DFT results

crystal & space group & system & method & remark & result \\
\hline
CoPt3Ni2 & Cmmm & (010) slab, 17.0 Å film & DFT (PBEsol) & - & mean distance to the nearest neighbour 2.575 Å; distance between the film's outermost nuclei 15.11 Å; shortest distance between two atoms 2.546 Å \\
Y2Rh2Zn & C2/c & (100) slab, 9.5 Å film & r2SCAN meta-GGA & - & mean distance to the nearest neighbour 2.622 Å; distance between the film's outermost nuclei 7.699 Å; shortest distance between two atoms 2.528 Å \\
WSb2S & C2/m & (110) slab, 9.4 Å film & r2SCAN meta-GGA & - & mean distance to the nearest neighbour 2.544 Å; distance between the film's outermost nuclei 8.946 Å; shortest distance between two atoms 2.245 Å \\
Y5P4S & - & (100) slab, about 9 Å thick ({310} on the underlying cubic axes), with In for the outermost Y & DFT (PBEsol) & - & mean distance to the nearest neighbour 2.724 Å; height between the outermost atoms 8.115 Å; distance from a replaced site to the nearest atom of the rest of the film 2.676 Å \\
Ir7Rh3 & C2/m & (010) slab, 7.6 Å film & r2SCAN meta-GGA & - & mean distance to the nearest neighbour 2.625 Å; distance between the film's outermost nuclei 5.697 Å; shortest distance between two atoms 2.614 Å \\
MgYAl4 & Immm & (100) slab, 11.2 Å film & r2SCAN meta-GGA & - & mean distance to the nearest neighbour 2.791 Å; distance between the film's outermost nuclei 9.206 Å; shortest distance between two atoms 2.658 Å \\
Ga3PAs2 & C2221 & (110) slab, 5.3 Å film & HSE06 hybrid DFT & - & mean distance to the nearest neighbour 2.433 Å; shortest distance between two atoms 2.297 Å \\
La8Al2Ge & C2/m & (010) slab, 7.8 Å film & r2SCAN meta-GGA & - & mean distance to the nearest neighbour 3.133 Å; distance between the film's outermost nuclei 5.611 Å; shortest distance between two atoms 3.003 Å \\
La2Rh3Zn & P63/mmc & (10-10) slab, 4.8 Å film & r2SCAN meta-GGA & - & mean distance to the nearest neighbour 2.703 Å; distance between the film's outermost nuclei 3.505 Å; shortest distance between two atoms 2.573 Å \\
LaNiSb & P63/mmc & (11-20) slab, 4.4 Å film & r2SCAN meta-GGA & - & mean distance to the nearest neighbour 2.588 Å; distance between the film's outermost nuclei 2.920 Å; shortest distance between two atoms 2.512 Å \\
SrPt2As2 & P21/c & (010) slab, 8.9 Å film & r2SCAN meta-GGA & - & mean distance to the nearest neighbour 2.613 Å; distance between the film's outermost nuclei 7.114 Å; shortest distance between two atoms 2.448 Å \\
Mo2BC & Cmcm & (100) slab, 7.7 Å film & r2SCAN meta-GGA & - & mean distance to the nearest neighbour 1.991 Å; distance between the film's outermost nuclei 6.395 Å; shortest distance between two atoms 1.710 Å \\
Ni2TlSe2 & I4/mmm & (101) slab, 7.3 Å film & DFT (PBEsol) & - & mean distance to the nearest neighbour 2.358 Å; distance between the film's outermost nuclei 6.465 Å; shortest distance between two atoms 2.222 Å \\
K2NaNbO4 & I-4 & (100) slab, 14.3 Å film & DFT (PBEsol) & - & mean distance to the nearest neighbour 2.084 Å; distance between the film's outermost nuclei 13.08 Å; shortest distance between two atoms 1.819 Å \\
Ti4C2O & C2/m & (001) slab, 13.9 Å film & r2SCAN meta-GGA & - & mean distance to the nearest neighbour 2.077 Å; distance between the film's outermost nuclei 11.97 Å; shortest distance between two atoms 2.046 Å \\
alpha-Ga2O3 & - & (0001) slab, 6.7 Å film & r2SCAN meta-GGA & - & mean distance to the nearest neighbour 1.865 Å; distance between the film's outermost nuclei 4.559 Å; shortest distance between two atoms 1.779 Å \\
IrCu & C2/m & (100) slab, 4.3 Å film & r2SCAN meta-GGA & - & mean distance to the nearest neighbour 2.569 Å; distance between the film's outermost nuclei 2.264 Å; shortest distance between two atoms 2.522 Å \\
AgAsO3 & C2/m & (110) slab, 12.2 Å film & DFT (PBEsol) & - & mean distance to the nearest neighbour 1.907 Å; distance between the film's outermost nuclei 11.91 Å; shortest distance between two atoms 1.676 Å \\
D0a NbNi3 & - & (001) slab, 9.0 Å film & r2SCAN meta-GGA & - & mean distance to the nearest neighbour 2.461 Å; distance between the film's outermost nuclei 7.300 Å; shortest distance between two atoms 2.428 Å \\
Hf6NiSe2 & P-62m & (10-10) surface, 19.0 Å film & r2SCAN meta-GGA & - & mean distance to the nearest neighbour 2.697 Å; distance between the film's outermost nuclei 17.52 Å; shortest distance between two atoms 2.503 Å \\
Nb5Mo4Ru & P4/mmm & (101) slab, 12.5 Å film & r2SCAN meta-GGA & - & mean distance to the nearest neighbour 2.668 Å; distance between the film's outermost nuclei 11.60 Å; shortest distance between two atoms 2.493 Å \\
CrCo5 & C2/m & (100) slab, 7.3 Å film & DFT (PBEsol) & doubtful & mean distance to the nearest neighbour 2.357 Å; distance between the film's outermost nuclei 5.911 Å; shortest distance between two atoms 2.348 Å \\
NbPtSi & Pnma & (001) slab, 14.7 Å film & r2SCAN meta-GGA & - & mean distance to the nearest neighbour 2.493 Å; distance between the film's outermost nuclei 13.31 Å; shortest distance between two atoms 2.374 Å \\
Sc5C & R-3m & (11-20) slab, 6.5 Å film & r2SCAN meta-GGA & - & mean distance to the nearest neighbour 2.609 Å; distance between the film's outermost nuclei 4.887 Å; shortest distance between two atoms 2.130 Å \\